| formula | symmetry | system | functional | remark | energy of substitution [eV] |
|---|---|---|---|---|---|
| monoclinic In$_{6}$GaTe$_{4}$Se$_{3}$ | Cm, monoclinic | chlorine atom occupying a selenium lattice site (site 3 of 3), site fraction 1/9 | DFT (LDA) | doubtful: it includes the strain energy of another functional's geometry | -0.47 |
| orthorhombic ordered CdS$_{0.25}$Se$_{0.5}$Te$_{0.25}$ | Pma2, orthorhombic | aluminum atom occupying a cadmium lattice site (next to 1 S, 1 Se and 2 Te), site fraction 1/16 | hybrid DFT (HSE06) | - | 0.63 |
| InAlN2 | R3m | C substituting for N (next to 1 Al and 3 In), 1 in 16 | DFT (LDA) | doubtful: it includes the strain energy of another functional's geometry | 3.98 |
| trigonal W$_{2}$C | P$\bar{3}$1m, trigonal | antimony atom occupying a tungsten lattice site, site fraction 1/18 | MS0 | doubtful: it includes the strain energy of another functional's geometry | 3.92 |
| trigonal Ti$_{2}$MoC$_{2}$Si | P3m1, trigonal | germanium atom occupying a silicon lattice site (6-fold site), site fraction 1/8 | SevenNet-l3i5 (machine-learned potential) | - | 0.05 |
| rhombohedral La$_{3}$Ir$_{2}$ | R$\bar{3}$, rhombohedral | hafnium atom occupying a lanthanum lattice site (14-fold site), site fraction 1/18 | DFT-PBEsol | - | -0.01 |
| monoclinic SrSb$_{2}$ | P2$_{1}$/m, monoclinic | lanthanum atom occupying a strontium lattice site, site fraction 1/8 | DFT (r2SCAN) | doubtful: it includes the strain energy of another functional's geometry | -0.25 |
| cubic Co$_{7}$Al | Fm$\bar{3}$m, cubic | iridium atom occupying a cobalt lattice site (next to 12 Co), site fraction 1/28 | DFT (r2SCAN) | - | -0.01 |
| LiBa5Nb4O15 | R-3m | F substituting for O (site 1 of 3), 1 in 15 | DFT-PBEsol | - | 0.47 |
| rhombohedral SrMg$_{2}$Rh | R3m, rhombohedral | calcium atom occupying a magnesium lattice site (site 1 of 2), site fraction 1/16 | hybrid DFT (HSE06) | - | 0.38 |
| ScRhTe | F-43m | Ni substituting for Rh, 1 in 8 | hybrid DFT (HSE06) | doubtful: it includes the strain energy of another functional's geometry | 2.01 |
| Nb3Se4 | P63/m | Br substituting for Se (6-fold site), 1 in 24 | hybrid DFT (HSE06) | - | 1.12 |